Calculated properties

DFT (PBE) run on HfZrN in Cmmm finished: lattice parameter a = 7.545 Å, b-axis lattice constant = 7.685 Å, lattice constant c = 3.280 Å, crystal density = 9.910 g/cc, average nearest-neighbor distance = 2.247 Å, separation of the closest pair of atoms = 2.232 Å
DFT (PBE) run on corundum-type gallium sesquioxide (0001), d_slab = 9.0 Å (remark: doubtful: it includes the strain energy of another functional's geometry) finished: specific surface energy = 1.57 J m-2
MACE-MPA-0+D3(BJ) (machine-learned potential) run on ZrSiO4 (zirconium(IV) silicate) in F-43m, #216 finished: ΔEf = -3.01 eV atom⁻¹; vs experimental value: ZrSiO4 (phase not stated): formation enthalpy = -2033.4 kJ/mol, or -3.5125 eV/atom (298 K)
LAK run on SnPbS2 in P4/mmm, (110) surface, 11.8 Å film (remark: doubtful: it includes the strain energy of another functional's geometry) finished: specific surface energy = -0.07 J m-2
DFT (r2SCAN) run on Hg3CdZn2Te6 in Cm, #8 finished: lattice parameter a = 7.828 Å, b-axis lattice constant = 13.57 Å, lattice constant c = 7.460 Å, crystal density = 6.751 g/cc, average nearest-neighbor distance = 2.730 Å, β (conventional cell) = 90.01 °
SCAN run on Sb2STe2 in R3m, #160, point defect Cl_{S}, on 1 of 7 sublattice sites (remark: doubtful: it includes the strain energy of another functional's geometry) finished: substitution energy E_sub = -0.48 eV
DFT (PBE) run on 2H-LiNbS2 in P63/mmc, (11-20) surface, 5.1 Å film finished: specific surface energy = 1.30 J m-2
MACE-MPA-0 (machine-learned potential) run on ZrHfSr2O6 in P4/mcc, #124 finished: ΔEf = -3.47 eV atom⁻¹